Ca2NiRhSi2 (P-4m2) by r2SCAN => mean Bader charge (Ca) 1.32 e, mean Bader charge (Ni) -0.40 e, mean Bader charge (Rh) -1.23 e, mean Bader charge (Si) -0.51 e
ScHfAu2Ga2 (P-6m2) by r2SCAN => unscreened plasma energy of free electrons 3.30 eV, least unscreened plasma energy over polarisations 3.02 eV, lowest plasmon 13.42 eV, sunlight absorbed by an opaque piece 48 %, daylight through a 10 nm film 23 %, width of hyperbolic range 0.00 eV
Zr4RuN2 (Cmcm) by r2SCAN => interband ε2 (3 eV) 13, interband ε2 (5 eV) 11
MgZrAuZn (F-43m) by r2SCAN => mean interband ε2 from 800 to 2500 nm 23
RuSb2Te (Immm), 99Ru Mössbauer spectroscopy by r2SCAN+rVV10 => isomer shift against Ru metal (Ru) -0.50 mm/s, quadrupole coupling (Ru) 0.66 mm/s, field gradient Vzz (Ru) 8.52 ×10²¹ V/m², field gradient's asymmetry (Ru) 0.32
nickel phosphorus triselenide (R-3) by r2SCAN+rVV10 => energy above hull 0.0 meV/atom, cohesive energy 3.59 eV/atom, density 5.07 g/cm³
Cs2KGaAs2 (Ibam) by r2SCAN+rVV10 => formation energy -0.64 eV per atom
Na4UO5 (I4/m) by HSE06 => computed band gap 4.10 eV